Computed values

At the r²SCAN+rVV10//rev-vdW-DF2 level, an adlayer of WCp on W(110) (supercell area of 1.78 nm²) (remark: not checked against measurements; lies above a mixture of thinner and denser layers in rev-vdW-DF2) shows an E_f per adsorbate at 1.1 nm⁻² (average, referenced to W(s), CH4(g) and H2(g)) of 5.01 eV.

At the r²SCAN+rVV10 level, Ir_6 on TiN(111) whose next N layer is fully replaced by O (without surface reaction) (remark: this method missed its lab check; an idealized termination) shows an energy of the heaped or upright form less the flat-lying form of -2.18 eV.

At the CCSD(T)//ωB97X-D3(BJ) level, gaseous GaBr2I (name: dibromoiodogallium) shows a vertical ionization potential of 10.08 eV.

At the rev-vdW-DF2 level, Ru(C2H5)* → Ru* + C2H5* on the Ru(0001) surface (remark: this method puts whole depositions too far uphill) shows an energy of reaction with all species adsorbed separately of 0.07 eV.

According to harmonic transition-state theory on rev-vdW-DF2, the reaction CH2CCCHCHCH* + O* → CH2CCCHCHC* + OH* on Rh(211) (remark: this method missed its lab check on barriers) has a log10(kf/s⁻¹) at 200 °C, per site at unit coverages of 1.0, a log10(kf/s⁻¹) at 300 °C, per site at unit coverages of 3.1, a log10(kf/s⁻¹) at 400 °C, per site at unit coverages of 4.5 and a base-10 logarithm of the per-site reverse rate constant in s⁻¹ at 300 °C and unit coverages of -0.7.

At the ωB97M-V//PBE0-D3(BJ) level, the gas-phase reaction Co(EtCp)2 → Co + [CH3][CH2][C]1[CH][CH][CH][CH]1[CH]1[CH][CH][CH][C]1[CH2][CH3] (remark: this method missed its lab check on main-group barriers; the saddle lies below the separated products; spin-contaminated; a ground state's spin is unsure; a bond opens before this saddle, over an unknown barrier; the products need a change of spin) shows an activation enthalpy ΔH‡ at 298 K, one step of 292.8 kJ mol⁻¹.

At the r²SCAN level, an O atom (bonded to 1 In, 1 Ga and 1 Zn; 3.52 Å from the defect) at an O vacancy holding one H (charge -1; as H on metal; the missing O was bonded to 3 Ga; nearest metals Ga at 1.8 Å, Ga at 2.2 Å, Ga at 2.4 Å, Ga at 2.8 Å and Zn at 3.2 Å) in a-In–Ga–Zn–O with cation ratio In:Ga:Zn = 1:4:1 (remark: such values missed their lab check; a learned potential made the glass; it may ionize in a larger cell; metals trap two of the electrons, and in HSE06 such forms are almost never as stable as charge +1) shows a ¹⁷O quadrupolar coupling constant C_Q of 5.05 MHz and an EFG tensor asymmetry of 0.36.

According to PBE0-D3(BJ)//ωB97X-D3(BJ), the gas-phase dissociation ZrF4(thf) → ZrF4 + THF (thf: tetrahydrofuran) (remark: not checked against measurements) has a BDE at 0 K of 0.91 eV.

According to harmonic transition-state theory on optB88-vdW//rev-vdW-DF2, the elementary step CH3C(CH2)(CH3)NH2* → CH3C(CH2)2NH2* + H* on β-Mo2N(001) (Mo/N termination) (remark: the same calculation in rev-vdW-DF2 missed its lab check on barriers) has a log10 of the forward rate constant in s⁻¹ at 200 °C of 6.2, a log10 of the forward rate constant in s⁻¹ at 300 °C of 7.3, a log10 of the forward rate constant in s⁻¹ at 400 °C of 8.1 and a base-10 logarithm of the per-site reverse rate constant in s⁻¹ at 300 °C and unit coverages of 4.0.

At the HSE06 level, N on O's site in cubic Y2O3 [Ia-3] (charge +3, spin 1, about C1 symmetry, nucleus: Y with 6 O at 2.13 to 2.63 Å, 3.39 Å from the atom with the most spin) (remark: this charge is never the stable one; the isotropic part lacks core polarization) shows an isotropic part of the ⁸⁹Y hyperfine tensor of -2.23 MHz and an A_dip(⁸⁹Y) (A∥ = A_iso + 2A_dip) of -0.54 MHz.

According to rev-vdW-DF2, the reaction SiH4* → SiH3* + H* on Mo(110) precovered with 10.7 F per nm² (1.12 nm² cell) (remark: this method missed its lab check on clean surfaces' barriers; the layer has a lower arrangement that the search missed; the layer rearranges into a higher form than its reference, and a lower one may exist; the top lies below the separated reactants or products) has an apparent activation energy relative to the gas-phase reactant of -1.37 eV.

According to one-shot HSE06 on r²SCAN+rVV10 orbitals and geometries, a free-standing ZrO2 slab (parent phase: polar orthorhombic Pca21, orientation: (111), cation layers: 8) (polar direction c, at the film's own equilibrium in-plane lattice, areas of the bulk-truncated cell, no surface passivation) (remark: not checked against measurements; the k-mesh can miss a band edge) has an IE (positive polar face) of 5.26 eV, an ionisation potential at the negatively polarised face of 7.96 eV, an E_vac − E_CBM at the positive polar face of 2.37 eV, an electron affinity χ of the negatively poled surface of 5.07 eV and a calculated energy gap (counting any surface states) of 2.89 eV.

At the transition-state theory on r²SCAN+rVV10 level, the reaction HfCl4 → HfCl3* + Cl* on a-Al2O3 (F coverage: 7.2 nm⁻²) (1.11 nm² slab cell, gas phase at 10 Pa) (remark: this method missed its lab check on sticking probabilities; an unconfirmed saddle; includes a rearrangement of the surface; one patch of a glass that a learned potential made; the slab has a lower form; with estimated vibrations) shows an activation energy of the reaction from the adsorbed state, from the local Arrhenius slope at 250 °C of 0.22 eV, a log10 of the forward prefactor in s⁻¹ at 250 °C, with the adsorbed state as the initial state of 13.0, a base-10 logarithm of the unimolecular rate constant from the adsorbed state in s⁻¹ at 250 °C of 10.8 and a log10 of the forward turnover frequency in s⁻¹ at 250 °C, neglecting the reverse reaction of 4.1.

At the HSE06 on r²SCAN+rVV10 geometries level, zinc-blende-type GaN alloyed with Ca and Zr at cation fractions of 12.5% and 12.5%, respectively (fully relaxed Ga36Ca6Zr6N48 supercell, one special quasi-random structure) (remark: not checked against measurements) shows a ΔEv relative to wurtzite (anion alignment) of -0.24 eV and a shift of the conduction band minimum from its wurtzite-phase value, referenced to the anions of -0.10 eV.

According to PBEsol on r²SCAN geometries, a single Mo interstitial in amorphous SiO2 containing one OH group for every six Si atoms (q = +2 e, Fermi level in mid-gap, arithmetic mean over the global-minimum sites of the cells) (remark: not checked against measurements; the glass is a bond-switching model; the glass settled further in some cells; this method may prefer other sites) has a formation energy with μ_Mo = E(bulk Mo) of 4.94 eV and a solution energy (atomic Mo reference) of -2.18 eV.

According to scalar-relativistic Hartree-Fock, a pair of neutral Sr and Cd atoms in vacuum (state: lowest found, energy reference: free atoms) (remark: not checked against measurements) has an interaction potential at an internuclear distance of 2.2 Å of 4.814 eV, an interaction potential at an internuclear distance of 2.4 Å of 3.019 eV, an interaction potential at an internuclear distance of 2.6 Å of 1.961 eV, an interaction potential at an internuclear distance of 2.8 Å of 1.361 eV, an interaction potential at an internuclear distance of 3 Å of 0.905 eV and an interaction potential at an internuclear distance of 3.25 Å of 0.507 eV.